Simulation summary

Within HSE06-D3(BJ)//r2SCAN+rVV10, the reaction O-H* + In(acac)3 → O-In(acac)2* + Hacac (first ligand exchange) on hydroxylated β-Ga$_2$O$_3$(010) with 5.8 terminal and 5.8 bridging OH/nm² (A = 1.37 nm² per surface cell) (remark: not checked against measurements) is found to have an E$_{rxn}$ (separated products vs. separated reactants) of -0.95 eV, a reaction energy ΔE, separated reactants → separated products, at the most favorable site found of -1.34 eV, a reaction energy excluding product desorption (separated reactants to adsorbed products) of -1.57 eV and a ΔE$_{des}$ of the gaseous product of 0.61 eV.

An O atom (bonded to 2 Ga and 1 Zn; 3.30 Å from the defect) at an O vacancy (charge 0; the missing O was bonded to 2 Ga and 2 Zn; nearest metals Zn at 2.1 Å, Ga at 2.2 Å, Ga at 2.2 Å, Zn at 2.3 Å and Ga at 3.5 Å) in a-GaZnO (Ga:Zn = 2:1) was studied in LAK on r2SCAN geometries (remark: such values missed their lab check; a learned potential made the glass), where its ¹⁷O quadrupole coupling C_Q (eQV_zz/h) equals 4.52 MHz.

perovskite SrZrO3 with 2 Y for Sr and 1 Sr vacancy in 8 formula units (lowest arrangement found, stress-free, space group Pm, pseudocubic axes a ≤ b ≤ c) was studied in PBEsol (remark: the same calculation in PBEsol on the r2SCAN+rVV10 structure missed its lab check), where its high-frequency dielectric constant along a equals 4.61, its clamped-ion permittivity along the b axis equals 4.65 and its cc component of the high-frequency dielectric tensor ε$_∞$ equals 4.75.

the surface reaction CH$_2$CHCHCH$_2$_ads → CH$_2$CHCHCH_ads + H_ads on single-crystal Rh(100) was studied in harmonic transition-state theory on RPBE//rev-vdW-DF2, where its decadic logarithm of the forward rate coefficient in s⁻¹ at 200 °C equals 7.1, its decadic logarithm of the forward rate coefficient in s⁻¹ at 300 °C equals 8.0, its decadic logarithm of the forward rate coefficient in s⁻¹ at 400 °C equals 8.7, its log10(k$_{rev}$/s⁻¹) at 300 °C, per site at unit coverages equals 8.4 and its common logarithm of the reaction probability per molecule striking the surface from the gas at 300 °C equals 0.0.